Relaxed structures from a DFT study of O on Si's site at the perfect screw dislocation in Si (Fd-3m)

They can include metastable forms and reference structures, such as a clean host or a free molecule. Learned potentials proposed many of the starting structures, and made any amorphous part.

The defect in the dipole's cell (OSi575), relaxed in r2SCAN:
576
Lattice="20.3435 -18.8596 1.9249 19.8426 18.8596 -1.9245 0 0 15.3992" pbc="T T T"
Si 28.893 9.808 -0.939
Si 13.269 8.996 -0.693
Si 26.664 9.051 -0.707
Si 13.273 6.633 -0.63
Si 15.495 9.784 -0.551
Si 24.409 13.004 -0.56
Si 17.764 5.881 -0.46
Si 24.446 5.918 -0.517
Si 19.971 9.04 -0.485
Si 22.195 9.841 -0.523
Si 15.484 12.143 -0.512
Si 22.184 12.2 -0.471
Si 19.984 6.683 -0.445
Si 17.707 12.939 -0.433
Si 17.796 3.525 -0.322
Si 17.668 15.293 -0.287
Si 19.89 16.104 -0.273
Si 13.574 -0.451 0.046
Si 15.738 0.369 -0.032
Si 39.037 0.373 0.038
Si 19.849 18.456 -0.026
Si 5.597 0.437 0.087
Si 28.818 0.469 0.318
Si 13.507 -2.811 0.358
Si 26.823 -2.725 0.446
Si 5.489 2.783 0.36
Si 34.529 3.463 0.411
Si 32.315 2.635 0.535
Si 11.321 -3.703 0.646
Si 7.721 3.509 0.605
Si 11.307 -6.023 0.725
Si 7.712 5.885 0.694
Si 29.106 -6.737 0.783
Si 30.021 6.655 0.87
Si 9.919 9.024 0.948
Si 30.023 9.018 0.937
Si 9.925 6.659 1.037
Si 9.055 -6.691 1.055
Si 31.315 -5.969 1.115
Si 31.02 -3.637 1.212
Si 27.788 5.941 1.211
Si 12.138 9.811 1.187
Si 12.207 2.682 1.343
Si 27.799 3.6 1.31
Si 14.406 5.861 1.339
Si 25.549 9.841 1.256
Si 25.545 12.207 1.314
Si 6.76 -2.668 1.387
Si 16.631 6.654 1.437
Si 23.33 6.701 1.416
Si 16.62 9.012 1.39
Si 23.32 9.059 1.384
Si 18.843 9.81 1.438
Si 14.356 12.937 1.396
Si 4.54 -3.492 1.514
Si 25.587 2.773 1.543
Si 14.425 3.499 1.487
Si 21.109 5.901 1.487
Si 18.829 12.166 1.484
Si 21.049 12.967 1.476
Si 10.288 -0.549 1.603
Si 18.922 2.737 1.636
Si 21.136 3.544 1.618
Si 21.015 15.321 1.62
Si 33.302 -2.825 1.66
Si 33.402 -0.473 1.881
Si 23.366 -0.392 1.916
Si 2.198 0.415 1.918
Si 12.408 0.357 1.879
Si 18.997 0.385 1.9
Si 25.538 0.418 1.853
Si 16.788 -0.429 1.95
Si 6.677 -0.342 2.034
Si 35.651 0.335 1.952
Si 19.148 -16.133 2.199
Si 21.361 -15.317 2.212
Si 21.298 -3.542 2.196
O 29.742 -3.238 2.222
Si 16.837 -2.783 2.18
Si 23.519 -2.736 2.23
Si 21.342 -12.962 2.336
Si 19.089 -6.701 2.331
Si 21.309 -5.896 2.334
Si 14.623 -3.589 2.288
Si 28.106 -3.58 2.349
Si 35.638 2.686 2.294
Si 4.368 3.58 2.285
Si 16.882 -12.224 2.383
Si 23.561 -12.16 2.404
Si 16.876 -9.865 2.428
Si 23.556 -9.805 2.428
Si 19.098 -9.059 2.378
Si 14.632 -5.945 2.42
Si 14.66 -13.032 2.48
Si 25.751 -6.658 2.471
Si 10.155 -2.774 2.514
Si 12.414 -9.096 2.633
Si 25.774 -9.005 2.553
Si 12.417 -6.746 2.636
Si 27.978 -5.915 2.63
Si 31.173 3.457 2.586
Si 8.817 2.869 2.65
Si 31.158 5.828 2.718
Si 28.957 0.334 2.896
Si 8.713 0.563 2.931
Si 28.895 9.822 2.914
Si 7.934 -5.87 3.046
Si 11.059 5.857 3.03
Si 32.467 -6.68 3.087
Si 28.98 2.704 3.134
Si 13.264 9.028 3.147
Si 7.946 -3.501 3.161
Si 11.064 3.489 3.175
Si 13.277 6.659 3.22
Si 26.674 6.697 3.173
Si 26.668 9.059 3.157
Si 24.448 5.92 3.337
Si 15.495 9.798 3.295
Si 22.192 9.835 3.322
Si 15.482 12.156 3.33
Si 24.406 12.994 3.276
Si 17.758 5.874 3.384
Si 19.979 6.677 3.399
Si 19.969 9.034 3.36
Si 22.183 12.193 3.374
Si 17.705 12.948 3.416
Si 34.644 -3.566 3.486
Si 3.386 -2.721 3.495
Si 15.567 2.705 3.468
Si 17.785 3.516 3.521
Si 24.472 3.564 3.461
Si 36.88 -2.779 3.571
Si 22.258 2.761 3.562
Si 17.67 15.304 3.556
Si 19.889 16.108 3.578
Si 26.829 -0.377 3.709
Si 3.243 -0.379 3.832
Si 36.87 -0.425 3.812
Si 15.609 0.361 3.823
Si 22.31 0.409 3.823
Si 19.832 18.459 3.847
Si 13.384 -0.457 3.926
Si 20.116 -0.404 3.851
Si 5.409 0.437 3.904
Si 39.08 0.385 3.852
Si 32.485 0.34 3.956
Si 22.5 -16.093 4.108
Si 17.961 -3.569 4.117
Si 20.176 -2.757 4.089
Si 18.018 -15.358 4.157
Si 17.974 -5.925 4.25
Si 24.757 -3.504 4.171
Si 13.492 -2.803 4.205
Si 27.043 -2.7 4.245
Si 5.479 2.798 4.21
Si 18.003 -12.998 4.287
Si 24.698 -12.923 4.33
Si 20.224 -12.186 4.27
Si 20.221 -9.826 4.305
Si 22.445 -9.021 4.339
Si 15.756 -6.729 4.331
Si 22.442 -6.66 4.282
Si 34.515 3.476 4.285
Si 15.758 -9.086 4.368
Si 24.67 -5.86 4.366
Si 30.531 -0.838 4.417
Si 32.287 2.672 4.445
Si 13.542 -12.252 4.452
Si 26.922 -12.129 4.495
Si 13.54 -9.896 4.511
Si 26.926 -9.767 4.499
Si 11.259 -3.527 4.46
Si 7.663 3.694 4.487
Si 29.15 -6.606 4.63
Si 11.265 -5.903 4.56
Si 7.678 6.017 4.556
Si 29.157 -8.984 4.732
Si 30.027 6.641 4.706
Si 30.022 9.007 4.777
Si 9.931 9.063 4.786
Si 9.05 -6.672 4.912
Si 31.335 -5.681 4.875
Si 9.928 6.696 4.873
Si 27.819 5.851 5.041
Si 12.132 9.895 5
Si 31.402 -3.227 5.077
Si 27.845 3.466 5.136
Si 25.533 9.864 5.099
Si 6.769 -2.698 5.205
Si 12.217 2.652 5.219
Si 14.406 5.846 5.178
Si 16.62 9.01 5.233
Si 23.313 9.062 5.233
Si 25.528 12.219 5.166
Si 14.365 12.952 5.246
Si 4.546 -3.507 5.349
Si 14.434 3.48 5.337
Si 21.101 5.905 5.333
Si 16.63 6.65 5.284
Si 23.321 6.703 5.262
Si 18.845 9.809 5.283
Si 18.835 12.167 5.328
Si 21.057 12.97 5.323
Si 25.606 2.763 5.379
Si 33.655 -2.722 5.465
Si 8.693 0.535 5.451
Si 18.913 2.739 5.479
Si 21.127 3.549 5.46
Si 21.029 15.327 5.464
Si 25.726 0.418 5.648
Si 6.575 -0.372 5.737
Si 16.785 -0.432 5.75
Si 23.493 -0.383 5.744
Si 18.976 0.385 5.72
Si 33.737 -0.379 5.765
Si 2.197 0.412 5.816
Si 35.888 0.409 5.814
Si 12.304 0.325 5.872
Si 19.169 -16.123 6.039
Si 21.338 -3.532 6.025
Si 16.83 -2.783 6.015
Si 23.579 -2.729 6.046
Si 21.381 -15.314 6.054
Si 14.619 -3.594 6.13
Si 35.702 2.736 6.138
Si 4.362 3.573 6.14
Si 21.359 -12.957 6.181
Si 16.884 -12.215 6.236
Si 19.102 -9.05 6.23
Si 19.097 -6.693 6.183
Si 21.319 -5.887 6.183
Si 14.661 -13.022 6.343
Si 23.578 -12.152 6.252
Si 16.879 -9.856 6.279
Si 23.572 -9.796 6.277
Si 25.797 -6.647 6.333
Si 14.632 -5.949 6.259
Si 25.799 -9.009 6.404
Si 12.409 -6.735 6.436
Si 28.064 -3.491 6.38
Si 8.826 2.761 6.354
Si 12.409 -9.093 6.453
Si 28.022 -5.854 6.513
Si 10.16 -2.883 6.507
Si 31.128 3.488 6.481
Si 31.142 5.855 6.58
Si 10.269 -0.576 6.779
Si 28.892 9.809 6.755
Si 32.451 -6.561 6.891
Si 7.915 -5.866 6.903
Si 30.398 -0.548 6.857
Si 11.043 5.862 6.863
Si 7.911 -3.5 7.041
Si 30.275 -2.847 7.046
Si 11.033 3.49 6.991
Si 13.27 6.655 7.039
Si 26.664 6.707 6.966
Si 13.263 9.026 6.955
Si 26.66 9.06 6.974
Si 28.918 2.775 7.119
Si 15.495 9.789 7.139
Si 24.406 13.002 7.139
Si 17.763 5.883 7.235
Si 24.447 5.915 7.172
Si 19.969 9.042 7.212
Si 22.193 9.842 7.174
Si 15.488 12.146 7.174
Si 22.181 12.201 7.229
Si 3.407 -2.725 7.337
Si 15.584 2.711 7.323
Si 24.467 3.559 7.295
Si 19.983 6.684 7.251
Si 17.712 12.939 7.261
Si 34.731 -3.562 7.365
Si 36.936 -2.765 7.448
Si 22.252 2.759 7.397
Si 17.795 3.527 7.374
Si 17.707 15.293 7.418
Si 19.915 16.104 7.432
Si 22.304 0.405 7.617
Si 32.45 0.353 7.647
Si 13.574 -0.452 7.742
Si 3.372 -0.381 7.69
Si 20.093 -0.403 7.671
Si 26.683 -0.366 7.709
Si 36.901 -0.419 7.723
Si 15.738 0.368 7.663
Si 39.084 0.394 7.736
Si 19.862 18.456 7.681
Si 5.597 0.437 7.785
Si 20.182 -2.755 7.915
Si 22.493 -16.093 7.968
Si 18.064 -15.318 8.001
Si 17.961 -3.561 7.953
Si 18.028 -12.97 8.133
Si 20.244 -12.17 8.115
Si 22.444 -6.66 8.131
Si 17.969 -5.918 8.096
Si 24.661 -3.502 8.06
Si 13.505 -2.812 8.053
Si 28.776 0.576 8.061
Si 5.489 2.782 8.057
Si 34.543 3.489 8.119
Si 24.694 -12.93 8.189
Si 20.231 -9.817 8.152
Si 15.755 -9.08 8.218
Si 22.451 -9.015 8.186
Si 15.749 -6.722 8.181
Si 24.666 -5.859 8.214
Si 26.88 -2.693 8.193
Si 13.53 -12.228 8.305
Si 11.319 -3.703 8.343
Si 32.326 2.672 8.259
Si 7.721 3.506 8.302
Si 26.909 -12.128 8.393
Si 13.528 -9.864 8.358
Si 26.912 -9.777 8.378
Si 11.306 -6.022 8.421
Si 7.712 5.88 8.391
Si 29.148 -6.665 8.507
Si 29.145 -9.028 8.593
Si 30.018 6.674 8.568
Si 9.925 9.014 8.644
Si 30.024 9.032 8.635
Si 9.926 6.651 8.732
Si 9.054 -6.69 8.751
Si 31.363 -5.896 8.862
Si 27.765 6.014 8.893
Si 12.161 9.756 8.87
Si 31.377 -3.54 9.028
Si 12.206 2.682 9.037
Si 27.753 3.7 8.98
Si 14.402 5.867 9.018
Si 25.549 9.838 8.95
Si 25.544 12.205 9.012
Si 6.753 -2.671 9.089
Si 16.629 6.655 9.134
Si 23.33 6.7 9.109
Si 16.615 9.014 9.087
Si 23.319 9.058 9.08
Si 18.839 9.81 9.137
Si 14.376 12.913 9.098
Si 4.53 -3.494 9.217
Si 25.572 2.796 9.237
Si 14.424 3.503 9.175
Si 21.108 5.901 9.182
Si 18.822 12.166 9.187
Si 21.044 12.965 9.18
Si 33.596 -2.79 9.287
Si 10.288 -0.55 9.302
Si 18.922 2.738 9.331
Si 21.137 3.543 9.31
Si 21.005 15.317 9.34
Si 25.502 0.437 9.536
Si 16.788 -0.426 9.645
Si 23.338 -0.38 9.607
Si 33.513 -0.446 9.575
Si 2.206 0.412 9.623
Si 12.408 0.356 9.575
Si 18.997 0.386 9.592
Si 6.671 -0.345 9.734
Si 35.728 0.369 9.651
Si 19.17 -16.115 9.897
Si 21.379 -15.303 9.91
Si 21.28 -3.539 9.884
Si 16.841 -2.781 9.868
Si 23.489 -2.724 9.915
Si 21.355 -12.949 10.034
Si 19.09 -6.697 10.028
Si 21.308 -5.893 10.029
Si 14.627 -3.587 9.981
Si 35.669 2.712 9.992
Si 4.365 3.57 9.985
Si 16.892 -12.212 10.083
Si 23.572 -12.148 10.102
Si 16.88 -9.855 10.127
Si 23.568 -9.79 10.128
Si 19.101 -9.053 10.076
Si 14.633 -5.942 10.117
Si 14.669 -13.012 10.182
Si 25.789 -6.628 10.186
Si 28.039 -3.491 10.235
Si 10.154 -2.775 10.212
Si 12.416 -9.088 10.331
Si 25.787 -8.984 10.258
Si 12.418 -6.74 10.333
Si 8.814 2.861 10.349
Si 31.161 3.492 10.293
Si 28.024 -5.86 10.366
Si 31.157 5.855 10.419
Si 28.789 0.585 10.547
Si 8.709 0.556 10.631
Si 28.894 9.828 10.615
Si 7.933 -5.872 10.744
Si 11.06 5.842 10.725
Si 32.512 -6.761 10.776
Si 28.911 2.885 10.822
Si 13.276 8.987 10.847
Si 7.944 -3.502 10.861
Si 30.234 -2.754 10.914
Si 11.063 3.478 10.872
Si 13.284 6.63 10.916
Si 26.665 6.714 10.882
Si 26.664 9.071 10.862
Si 24.442 5.93 11.038
Si 15.495 9.786 11.002
Si 22.192 9.832 11.022
Si 15.479 12.145 11.046
Si 24.407 12.987 10.979
Si 17.756 5.874 11.083
Si 19.979 6.675 11.098
Si 19.967 9.033 11.06
Si 22.181 12.19 11.075
Si 17.698 12.942 11.125
Si 34.717 -3.594 11.194
Si 3.378 -2.728 11.207
Si 15.564 2.712 11.164
Si 17.785 3.516 11.22
Si 24.462 3.575 11.162
Si 36.923 -2.786 11.284
Si 22.251 2.767 11.262
Si 17.632 15.295 11.301
Si 19.861 16.1 11.305
Si 26.756 -0.334 11.414
Si 3.239 -0.386 11.541
Si 36.887 -0.433 11.522
Si 15.611 0.365 11.52
Si 22.297 0.417 11.524
Si 13.386 -0.456 11.624
Si 20.106 -0.399 11.55
Si 5.405 0.428 11.609
Si 32.506 0.364 11.596
Si 39.09 0.383 11.56
Si 19.819 18.451 11.561
Si 22.5 -16.097 11.809
Si 17.951 -3.566 11.812
Si 20.16 -2.753 11.781
Si 30.382 -0.538 11.836
Si 18.042 -15.34 11.856
Si 17.972 -5.921 11.947
Si 24.62 -3.494 11.899
Si 13.497 -2.801 11.902
Si 5.472 2.786 11.912
Si 18.013 -12.985 11.986
Si 24.689 -12.937 12.03
Si 20.232 -12.18 11.969
Si 20.221 -9.823 12.004
Si 22.442 -9.021 12.037
Si 15.755 -6.724 12.03
Si 22.432 -6.662 11.979
Si 26.831 -2.67 11.996
Si 34.526 3.49 11.975
Si 15.76 -9.08 12.068
Si 24.652 -5.856 12.063
Si 32.305 2.685 12.123
Si 13.544 -12.236 12.152
Si 26.911 -12.157 12.194
Si 13.542 -9.884 12.211
Si 26.908 -9.803 12.197
Si 11.263 -3.526 12.158
Si 7.657 3.676 12.188
Si 11.267 -5.901 12.259
Si 7.667 5.993 12.256
Si 29.135 -9.052 12.437
Si 29.136 -6.695 12.351
Si 30.023 6.651 12.411
Si 9.923 9.004 12.49
Si 30.022 9.014 12.48
Si 9.051 -6.669 12.612
Si 9.921 6.652 12.575
Si 31.387 -6.031 12.67
Si 31.411 -3.715 12.735
Si 12.148 9.761 12.741
Si 27.81 5.878 12.762
Si 25.536 9.858 12.811
Si 6.77 -2.702 12.908
Si 12.217 2.65 12.92
Si 27.823 3.503 12.872
Si 14.406 5.843 12.89
Si 16.621 9.005 12.94
Si 23.313 9.061 12.936
Si 25.531 12.215 12.871
Si 14.435 3.478 13.042
Si 21.1 5.905 13.036
Si 16.631 6.645 12.988
Si 23.32 6.704 12.968
Si 18.845 9.805 12.987
Si 18.833 12.163 13.034
Si 14.343 12.918 12.966
Si 21.056 12.968 13.026
Si 4.548 -3.513 13.054
Si 33.574 -2.817 13.111
Si 25.588 2.784 13.09
Si 8.693 0.529 13.153
Si 18.913 2.74 13.182
Si 21.127 3.55 13.166
Si 21.026 15.324 13.172
Si 33.659 -0.459 13.429
Si 6.575 -0.377 13.44
Si 18.976 0.387 13.426
Si 25.695 0.442 13.367
Si 16.784 -0.427 13.452
Si 23.468 -0.374 13.454
Si 2.187 0.404 13.524
Si 35.824 0.357 13.499
Si 12.305 0.324 13.572
Si 19.171 -16.127 13.741
Si 21.278 -3.533 13.738
Si 16.83 -2.78 13.718
Si 21.381 -15.319 13.756
Si 14.619 -3.592 13.831
Si 23.489 -2.721 13.771
Si 35.678 2.698 13.829
Si 4.353 3.561 13.842
Si 21.354 -12.963 13.883
Si 16.887 -12.212 13.935
Si 19.099 -9.052 13.929
Si 19.088 -6.695 13.881
Si 21.305 -5.889 13.88
Si 14.665 -13.013 14.04
Si 23.572 -12.163 13.952
Si 16.878 -9.855 13.979
Si 23.56 -9.808 13.976
Si 25.771 -6.669 14.023
Si 14.633 -5.947 13.96
Si 27.966 -3.514 14.009
Si 25.785 -9.03 14.098
Si 12.41 -6.732 14.137
Si 8.824 2.754 14.057
Si 12.409 -9.089 14.155
Si 27.991 -5.883 14.196
Si 10.165 -2.885 14.206
Si 31.128 3.473 14.165
Si 30.365 -0.599 14.342
Si 31.138 5.843 14.275
Si 30.207 -2.909 14.517
Si 10.271 -0.579 14.48
Si 7.917 -5.867 14.605
Si 11.042 5.851 14.574
Si 32.484 -6.753 14.652
Si 7.917 -3.501 14.741
Si 11.033 3.482 14.697
Si 26.67 6.694 14.699
Si 28.934 2.712 14.811
Si 3.405 -2.726 15.039
Si 15.583 2.712 15.029
Si 24.466 3.563 15.013
Si 34.548 -3.594 15.111
Si 22.251 2.762 15.107
Si 36.806 -2.795 15.179
Si 32.385 0.307 15.296
Si 22.304 0.408 15.336
Si 3.372 -0.382 15.393
Si 20.093 -0.403 15.381
Si 26.68 -0.385 15.405
Si 36.838 -0.443 15.427
Si 20.165 -2.754 15.638
Si 22.484 -16.102 15.672
Si 18.044 -15.343 15.699
Si 17.95 -3.562 15.666
Si 24.614 -3.524 15.739
Si 18.014 -12.989 15.833
Si 20.231 -12.185 15.815
Si 22.422 -6.674 15.826
Si 17.966 -5.92 15.799
Si 24.682 -12.945 15.889
Si 20.219 -9.83 15.852
Si 15.753 -9.083 15.92
Si 22.438 -9.03 15.885
Si 15.747 -6.725 15.883
Si 24.638 -5.879 15.901
Si 13.527 -12.234 16.004
Si 26.896 -12.151 16.091
Si 13.525 -9.869 16.059
Si 26.89 -9.807 16.072
Si 29.125 -9.082 16.281
